Calculated properties

| crystal | symmetry | case | method | remark | result |
|---|---|---|---|---|---|
| Mn2FeAs | F-43m, no. 216 | - | r2SCAN-L | doubtful | density of states N(E) averaged over approximately E_F ± 0.4 eV 0.638 states/eV per atom; near-E_F spin polarization 84.79 %; largest atomic spin magnetic moment 2.721 μ_B |
| ZrNbW2N4 | P-6m2, no. 187 | neutral point defect V_N (next to 3 W and 3 Zr), 32-atom cell, from the pure elements | r2SCAN+SOC | - | formation enthalpy 1.88 eV |
| Sc2Co6B | Fm-3m, no. 225 | neutral point defect V_Co, 36-atom cell | BEEF-vdW | doubtful | near-E_F spin polarization -47.65 %; net μ_spin per cell 15.9 μ_B |
| InGa3N2Sb2 | Cm | (010) surface, 9.5 Å film | PBEsol | - | ionization energy 4.70 eV |
| Cs2KI3 | - | thin film exposing the (11-20) face, about 10 Å thick ({110} on the underlying cubic axes) | r2SCAN | - | ionization energy 5.45 eV |
| Zn2In2S5 | - | neutral Zn vacancy (site 2 of 2) in a sheet, 36-atom cell | AM05 | doubtful | electron work function 6.62 eV |
| SrScPt2Ga2 | P-3m1, no. 164 | - | r2SCAN | - | cell volume per atom 20.7 A^3/atom |
| Hf3Ti2In3 | P6_3/mcm, no. 193 | - | PBEsol | - | heat of formation -0.19 eV/atom |
| Hf2TiCrN4 | I-4m2, no. 119 | (100) surface, 8.8 Å film | r2SCAN+rVV10 | - | computed energy band gap 0.00 eV |
| Sb4TeSe3Br4 | P3m1, no. 156 | - | rVV10 | doubtful: two programs disagree under rVV10 | electron effective mass m* 0.36 m_e |
| La2YGaN | P4/mmm, no. 123 | neutral point defect Y_i, 30-atom cell | r2SCAN | - | density of states N(E) averaged over approximately E_F ± 0.4 eV 0.509 states/eV per atom |
| AlGeP | P3m1 | - | r2SCAN | - | electron effective mass m* 0.35 m_e |
| Hf4S5Te3 | Pm, no. 6 | point defect Se_Te (site 3 of 3), 1 in 6 | HSE06+D3(BJ) | doubtful | density of states N(E) averaged over approximately E_F ± 0.4 eV 0.085 states/eV per atom |
| B-Ta2O5 | C2/c | Ga substituting for Ta, 25% Ga | mBJ | - | net μ_spin per cell 2 μ_B; largest atomic spin magnetic moment 0.792 μ_B |
| HfZr2Fe4Co5 | P1, no. 1 | - | r2SCAN | - | heat of formation -0.19 eV/atom |
| Ca6PdAu5 | Cmmm, no. 65 | - | PBEsol | - | density of states N(E) averaged over approximately E_F ± 0.4 eV 0.553 states/eV per atom; VRH shear modulus G 24.33 GPa; Young's modulus (Voigt–Reuss–Hill average) 64.05 GPa; ν (Hill average) 0.316; polycrystalline longitudinal elastic wave velocity v_l 3.320 km/s; polycrystalline transverse sound velocity 1.721 km/s |
| InGaTeS5 | P1, no. 1 | - | r2SCAN | - | VRH shear modulus G 9.23 GPa; Young's modulus (Voigt–Reuss–Hill average) 23.06 GPa; ν (Hill average) 0.250; polycrystalline longitudinal elastic wave velocity v_l 2.796 km/s; polycrystalline transverse sound velocity 1.615 km/s; Debye temperature from elastic wave velocities 176.4 K |
| Sc2Al | P63/mmc | In substituting for Al, 16.7% In | PBEsol | - | density of states N(E) averaged over approximately E_F ± 0.4 eV 1.123 states/eV per atom |
| SrPb2F6 | Immm, no. 71 | neutral point defect V_F (10-fold site), 36-atom cell | OFR2 | - | computed maximum gap around the Fermi energy 3.035 eV; computed highest occupied to lowest unoccupied eigenvalue gap 0.704 eV |
| BaMg2Si2 | I4/mmm, no. 139 | point defect La_Ba, 1 in 5 | OFR2 | doubtful: it includes the strain energy of another functional's geometry | ΔE_sub -0.17 eV |
| Cs3PtH5 | P4/mbm, no. 127 | - | r2SCAN | - | cell parameter a 8.145 Å; unit-cell parameter c 6.251 Å |
| Tl3FeCl5 | Fmmm | - | PBEsol+DMFT | - | maximum dynamically screened moment of a d shell in the paramagnetic state 3.830 μ_B; largest instantaneous d-electron local moment 3.854 μ_B |
| Au15AgIn4 | P4/mmm, no. 123 | point defect Zn_In (site 2 of 2), 1 in 8 | PBEsol | - | cell parameter a 4.153 Å; unit-cell parameter c 20.34 Å; mean dopant–neighbour distance over the 12 closest atoms 2.876 Å; relative change in mean atomic volume -0.909 % |
| BiSbSe3 | Pmn2_1, no. 31 | atomically thin sheet, 1 layer | r2SCAN+D3(BJ) | - | heat of formation -0.24 eV/atom |
| rhombohedral potassium metaniobate | - | point defect S_O, 1 in 21 | PBEsol | doubtful: the cell isn't fully relaxed | computed maximum gap around the Fermi energy 1.645 eV; computed highest occupied to lowest unoccupied eigenvalue gap 1.645 eV |
| Y4Rh3Pt | P4/mmm, no. 123 | point defect Al_Pt, 1 in 4 | r2SCAN+SOC | - | density of states N(E) averaged over approximately E_F ± 0.4 eV 0.499 states/eV per atom |
| TlSe-type InGaTe2 | I4/mcm, no. 140 | point defect Au_In, 12.5% Au | WC | - | computed highest occupied to lowest unoccupied eigenvalue gap 0.000 eV |
| CdHgTe2 | I-42d, no. 122 | (110) surface, 13.8 Å film | HISS | - | ionization energy 5.73 eV |
| Ti4SiC2Sb | P-6m2, no. 187 | (11-20) surface, 6.2 Å film | r2SCAN | - | mean nearest-neighbour (NN) spacing 2.173 Å; z_max − z_min of the slab's atomic positions 5.749 Å; shortest interatomic distance 1.993 Å |
| SrPdF6 | R-3, no. 148 | neutral point defect Pd_i, 32-atom cell, from the pure elements | MACE-MPA-0 (machine-learned potential) | - | formation enthalpy 0.94 eV |
| TiPt4Pd3Si8 | Pm, no. 6 | point defect Ru_Pt (site 3 of 4), 1 in 8 | r2SCAN | - | density of states N(E) averaged over approximately E_F ± 0.4 eV 0.350 states/eV per atom |
| Mo2PtC | P-3m1, no. 164 | (10-10) surface, 10.0 Å film | LDA | - | density of states N(E) averaged over approximately E_F ± 0.2 eV 0.721 states/eV per atom |